DFT results

| Crystal | Space group | System | Theory | Remark | Result |
|---|---|---|---|---|---|
| BaGaGe | P63/mmc | neutral Ga vacancy, gallium chemical potential at its upper limit | DFT (r2SCAN) | Another defect let the crystal relax to a form that is 3 meV per atom lower, so the crystal may be unstable, though in a metal so small a gain may come from the sampling of k-points | defect formation energy 0.86 eV |
| Ba2CaAl2As4 | C2/m | self-trapped hole | r2SCAN+rVV10 | no self-trapped carrier was found | self-trapping energy 0.00 eV |